DFT results

## La₂NiInO₆ (P2₁/c, No. 14)
r2SCAN+U results
bulk modulus K: 146 GPa

## LaCe₂RhPd₂Pb₃ (Amm2, No. 38)
r2SCAN results
net magnetization: 0.00 μ_B/atom

## SrPd₂Zn₅ (Immm, No. 71)
r2SCAN results
average Sr Bader charge: 1.40 e
average Pd Bader charge: -0.93 e
average Zn Bader charge: 0.09 e

## La₂Ni₄InSn₃ (P4̄m2, No. 115)
r2SCAN results
ρ × λ (worst axis): 24.2 ×10⁻¹⁶ Ω m²

## Zr₂TiC₂ (C2/m, No. 12)
r2SCAN results
mean Bader basin volume V_Bader of Zr: 14.6 Å^3
mean Bader basin volume V_Bader of Ti: 13.8 Å^3
mean Bader basin volume V_Bader of C: 14.9 Å^3

## Hf2CoGa3 (Cm)
r2SCAN results
Fermi-level density of states g(EF) in the presence of SOC: 0.43 per eV per atom

## NbCoRuIn (F4̄3m, No. 216)
r2SCAN results
ε2^inter(0.5 eV): 33
ε2^inter(0.75 eV): 19
ε2^inter(1 eV): 17
ε2^inter(1.25 eV): 24
ε2^inter(1.5 eV): 23
ε2^inter(2 eV): 21

## SrLa5As6 (C2/m)
r2SCAN+rVV10 results
ε2^inter(0.5 eV): 9.8
ε2^inter(0.75 eV): 6.4
ε2^inter(1 eV): 7.6
ε2^inter(1.25 eV): 7.8
ε2^inter(1.5 eV): 7.4
ε2^inter(2 eV): 6.4

## Eu₂CdTl (Fm3̄m, No. 225)
r2SCAN results
absolute local spin moment on Eu including SOC: 6.90 μB

## ordered Rb₀.₅K₁.₅TeO₃ (P321, No. 150)
r2SCAN results
Te 5p PDOS per atom integrated over occupied states: 2.1
occupied Te 5p band centre relative to the VBM: -3.50 eV
O 2p PDOS per atom integrated over occupied states: 5.1
occupied O 2p band centre relative to the VBM: -1.58 eV

## Y12MgNi6 (Im-3)
r2SCAN results
Y 4d PDOS per atom integrated over occupied states: 2.1
yttrium 4d band centre (filled states only, Fermi level at zero): -1.44 eV
Ni 3d PDOS per atom integrated over occupied states: 8.9
nickel 3d band centre (filled states only, Fermi level at zero): -2.03 eV

## FeSbO₄ (Cmmm, No. 65)
HSE06 results
calculated minimum vertical gap between the valence and conduction bands: 3.23 eV
calculated energy gap including spin-orbit interaction: 3.23 eV

## rock-salt TlCl (Fm-3m)
r2SCAN+rVV10 results
density of states effective mass for electrons: 0.87 m_e
conduction-band effective DOS at 300 K: 2e+19 cm^-3
energy distance from the lowest conduction band to the next: 2.49 eV
hole effective mass mh*: 0.47 m_e
mh* (DOS): 1.1 m_e
effective DOS Nv (T = 300 K): 3e+19 cm^-3
experiment: TlCl (Pm-3m): hole mass 0.98 m_e (along perpendicular to [100], polaron mass, X point, perpendicular to 100, cyclotron resonance)

## Mg₂HfIr₃ (Cmmm, No. 65)
r2SCAN results
ρ × λ (worst axis): 14.8 ×10⁻¹⁶ Ω m²

## MgNiPdF₆ (P4₂nm, No. 102)
r2SCAN+U results
Ni quadrupolar coupling constant CQ (absolute value): 2.66 MHz
position of the highest-frequency peak in the nickel NQR spectrum: 1.34 MHz

## Hf3Pd2Al7 (R-3m)
r2SCAN results
dNN(Pd–Al): 2.56 Å
shortest Al–Al distance: 2.58 Å
dNN(Hf–Al): 3.03 Å
dNN(Hf–Pd): 3.03 Å

## PdF2 (P3121)
r2SCAN results
ΔE_hull: 83 meV atom⁻¹
cohesive energy per atom: 3.28 eV atom⁻¹
density ρ: 5.25 g/cm3
experiment: PdF2 (phase not stated): cohesive energy 3.46 eV per atom (heats of formation); PdF2 (tetragonal, P42/mnm): density 5.76 g/cm³ (298 K)

## Sr₆Bi₃P (P2₁/c, No. 14)
HSE06 results
calculated minimum vertical gap between the valence and conduction bands: 0.85 eV
calculated energy gap including spin-orbit interaction: 0.55 eV
calculated direct band gap with SOC: 0.55 eV

## CsBa₂Ti₂F₁₁ (I4̄m2, No. 119)
r2SCAN+U results
F 2p PDOS per atom integrated over occupied states: 5.7
occupied F 2p band centre relative to the VBM: -5.70 eV

## TiCoAl₂ (P4/mmm, No. 123)
r2SCAN results
plasma frequency ωp: 3.34 eV
r.m.s. Fermi speed: 3.80 ×10⁵ m/s
electrical resistivity times electron MFP: 17.9 ×10⁻¹⁶ Ω m²
smallest intraband plasma frequency: 3.21 eV
Drude plasma energy (maximum over directions): 3.40 eV
best-axis ρλ: 16.8 ×10⁻¹⁶ Ω m²

## α-CuMoO₄
r2SCAN results
effective DOS Nv (T = 300 K): 4.8e+20 cm^-3
energy separation to the next valence band of the same spin: 0.00 eV
magnitude of the VBM offset between spin channels: 0.25 eV

## Ca5Ga6O14 (Cmc21)
r2SCAN results
Ga 4s PDOS per atom integrated over occupied states: 0.5
occupied Ga 4s band centre relative to the VBM: -5.02 eV
Ga 4p PDOS per atom integrated over occupied states: 0.8
occupied Ga 4p band centre relative to the VBM: -2.83 eV
O 2p PDOS per atom integrated over occupied states: 5.1
occupied O 2p band centre relative to the VBM: -1.64 eV

## CrMnCoGe (F4̄3m, No. 216)
r2SCAN results
dNN(Cr–Ge): 2.54 Å
dNN(Cr–Mn): 2.54 Å
dNN(Mn–Co): 2.54 Å

## TaMoSe₄ (P6̄m2, No. 187)
r2SCAN+rVV10 results
absorption cross section per unit volume of a small sphere in water from 400 to 700 nm: 6.4 μm²/μm³
absorption cross section per unit volume of a small sphere in water from 700 to 1350 nm: 1.8 μm²/μm³